{"formula": "ordered Ga0.5Al0.5P0.5Sb0.5", "sg": "Cm, No. 8", "xc": "PET-OMAD-S (machine-learned potential)", "G_VRH [GPa]": 33.17, "Hill-averaged Young's modulus [GPa]": 84.72, "Hill-averaged Poisson ratio": 0.277, "Vickers hardness (empirical model) [GPa]": 5.009, "polycrystalline longitudinal elastic wave velocity vl [km s⁻¹]": 5.010, "transverse elastic wave velocity in the polycrystal [km s⁻¹]": 2.783}
{"formula": "ordered Sc2Si0.5Ge0.5S", "sg": "P2/m, No. 10", "xc": "DFT (PBEsol)", "volume [A^3/atom]": 18.5}
{"formula": "Ta2RuFe3", "sg": "P63/mmc", "case": "(10-10) surface, 4.1 Å film", "xc": "DFT (PBEsol)", "work function [eV]": 4.38}
{"formula": "BaPtIn3 intermetallic", "sg": "I4mm, No. 107", "xc": "rev-vdW-DF2", "electronic DOS in a window of about ±0.2 eV centered on the Fermi energy [states/eV per atom]": 0.519}
{"formula": "Ca2PdAu intermetallic", "sg": "P4/mmm, No. 123", "case": "Na at the Ca position, 1 out of 16", "xc": "HSE06 hybrid DFT", "electronic DOS in a window of about ±0.4 eV centered on the Fermi energy [states/eV per atom]": 0.345}
{"formula": "IrB3", "sg": "P63/mmc", "case": "neutral Ir vacancy, 32-atom cell, Ir-rich", "xc": "HSE06 hybrid DFT", "remark": "doubtful: it includes the strain energy of another functional's geometry", "formation energy E_f [eV]": 0.50}
{"formula": "Hf4InGaN2", "sg": "P-6m2", "xc": "DFT (PBEsol)", "electronic DOS in a window of about ±0.2 eV centered on the Fermi energy [states/eV per atom]": 0.307, "G_VRH [GPa]": 102.1, "Hill-averaged Young's modulus [GPa]": 253.7, "elastic constant C11 [GPa]": 299.2, "elastic constant C12 [GPa]": 86.77, "elastic constant C13 [GPa]": 110.4}
{"formula": "IrCu", "case": "(100) film, about 11 Å thick ({111} on the underlying cubic axes), with Ag for the outermost Cu", "xc": "HISS", "work function [eV]": 5.11}
{"formula": "Co3Pt2Al intermetallic", "sg": "P4/mmm, No. 123", "case": "(101)-oriented surface, 10.4 Å slab", "xc": "r²SCAN+rVV10", "electronic DOS in a window of about ±0.2 eV centered on the Fermi energy [states/eV per atom]": 0.680, "spin polarization around the Fermi energy [%]": -48.61, "maximum spin magnetic moment on a single atom [Bohr magnetons]": 2.269}
{"formula": "BaSr8Ca4 intermetallic", "case": "(100) surface slab, thickness: approx. 7 Å, indexing: ordered cell, substitution: Na for outermost Ca", "xc": "DFT (PBEsol)", "average nearest-neighbor distance [angstrom]": 3.921, "vertical distance between the top and bottom atoms [angstrom]": 6.809, "distance from a substituent to the closest unsubstituted atom of the slab [angstrom]": 3.883}
{"formula": "tantalum tungsten molybdenum silicide (TaWMoSi6)", "sg": "I4mm, No. 107", "case": "(110)-oriented surface, 6.8 Å slab", "xc": "rev-vdW-DF2", "calculated E_gap [eV]": 0.00}
{"formula": "(11-20)-oriented CGeSi6 surface", "sg": "R3m, No. 160", "case": "7.4 Å slab", "xc": "MS-PBEl", "work function [eV]": 4.96}
{"formula": "Ag2Cu3 intermetallic", "sg": "P4/mmm, No. 123", "case": "(110)-oriented surface, 7.9 Å slab", "xc": "WC", "remark": "doubtful", "electronic DOS in a window of about ±0.2 eV centered on the Fermi energy [states/eV per atom]": 0.343}
{"formula": "(11-20)-oriented CNb2P surface", "sg": "P63/mmc, No. 194", "case": "6.5 Å slab", "xc": "DFT (PBEsol)", "work function [eV]": 4.15}
{"formula": "ilmenite-type calcium metastannate", "case": "Cu at the Sn position, 1 out of 6", "xc": "DFT (PBEsol)", "total spin magnetic moment of the cell [Bohr magnetons]": 1, "maximum spin magnetic moment on a single atom [Bohr magnetons]": 0.389}
{"formula": "platinum dinitride", "case": "(001) surface slab, ca. 12 Å thick", "xc": "DFT (PBEsol)", "unit-cell parameter a [angstrom]": 4.800, "unit-cell edge length b [angstrom]": 4.800, "average nearest-neighbor distance [angstrom]": 1.589, "vertical distance between the top and bottom atoms [angstrom]": 10.46}
{"formula": "molybdenum manganese arsenide (MoMnAs)", "case": "(110) surface slab, thickness: approx. 8 Å, indexing: ordered cell, substitution: Ti for outermost Mn", "xc": "HSE06 hybrid DFT", "electronic DOS in a window of about ±0.2 eV centered on the Fermi energy [states/eV per atom]": 0.335}
{"formula": "Sc4SeTe4", "sg": "C2/m, No. 12", "xc": "SG4", "remark": "doubtful: it includes the strain energy of another functional's geometry", "formation energy [eV atom⁻¹]": -1.32}
{"formula": "indium gallium zinc oxide", "sg": "R3m, No. 160", "case": "Mn at the In position, 1 out of 7", "xc": "r²SCAN50", "calculated electronic gap between occupied and empty levels [eV]": 6.226, "total spin magnetic moment of the cell [Bohr magnetons]": 4, "maximum spin magnetic moment on a single atom [Bohr magnetons]": 3.700}
{"formula": "Hf3S4Te2", "sg": "C2/m, No. 12", "case": "2D sheet, 1 layer thick", "xc": "rVV10", "remark": "doubtful: so small a gap may close between the k-points", "calculated E_gap [eV]": 0.05}
{"formula": "hexagonal LaH3O3", "sg": "P63/m", "case": "(0001) surface, 3.8 Å film", "xc": "r2SCAN meta-GGA", "valence band maximum below the vacuum level [eV]": 6.18}
{"formula": "Pb4S2SeTe", "sg": "C2", "case": "neutral S-on-Se antisite, 32-atom cell, from the pure elements", "xc": "MACE-MPA-0 (machine-learned potential)", "formation energy E_f [eV]": 0.18}
{"formula": "Ru2RhCo5 intermetallic", "sg": "P3m1, No. 156", "case": "Ni at the Co position (next to 12 Co), dopant: Ni, 5%", "xc": "DFT (PBEsol)", "remark": "doubtful", "unit-cell parameter a [angstrom]": 2.589, "c lattice constant [angstrom]": 16.12, "mean dopant-site bond length (CN = 12) [angstrom]": 2.513, "lattice volume change on a per-atom basis [%]": 0.073}
{"formula": "SrHgSn intermetallic", "sg": "P63mc, No. 186", "xc": "DFT (PBEsol)", "volume [A^3/atom]": 27.9}
{"formula": "Hf4NbMoC4N2", "sg": "C2", "xc": "r2SCAN meta-GGA", "volume [A^3/atom]": 11.6}
{"formula": "Mg6InBi5 intermetallic", "sg": "P-1, No. 2", "case": "(010)-oriented surface, 6.5 Å slab", "xc": "vdW-DF-cx", "calculated E_gap [eV]": 0.00}
{"formula": "CsTlTcFCl5", "sg": "Imm2", "xc": "r²SCAN+SOC", "remark": "doubtful: the average over energy may be far from the value at the Fermi level itself, and can even change the other way", "electronic DOS in a window of about ±0.4 eV centered on the Fermi energy [states/eV per atom]": 0.859}
{"formula": "Sc2ZrAl5 intermetallic", "sg": "I4/mmm, No. 139", "case": "(100)-oriented surface, 4.1 Å slab", "xc": "r2SCAN meta-GGA", "average nearest-neighbor distance [angstrom]": 2.833, "film thickness measured between the outermost atomic centers [angstrom]": 2.752, "separation of the closest pair of atoms [angstrom]": 2.742}
{"formula": "(001)-oriented pyrite-type plumbic oxide surface", "sg": "Pa-3, No. 205", "case": "8.1 Å slab", "xc": "HSE06 hybrid DFT", "calculated Eg^dir [eV]": 1.402}
{"formula": "chalcopyrite-type CuN2P", "case": "Nb at the Cu position, 1 out of 10", "xc": "HSE06 hybrid DFT", "calculated maximum bandgap in the neighbourhood of the Fermi energy [eV]": 1.455, "calculated electronic gap between occupied and empty levels [eV]": 0.708, "total spin magnetic moment of the cell [Bohr magnetons]": 4, "maximum spin magnetic moment on a single atom [Bohr magnetons]": 1.774}
{"formula": "ZrSn2SSe5", "sg": "Cm", "case": "sheet, 1 layer", "xc": "rVV10", "electron affinity [eV]": 5.78}
{"formula": "TiRuAgAl intermetallic", "sg": "I-4m2, No. 119", "xc": "HSE06 hybrid DFT", "remark": "doubtful: it includes the strain energy of another functional's geometry", "formation energy [eV atom⁻¹]": -0.31}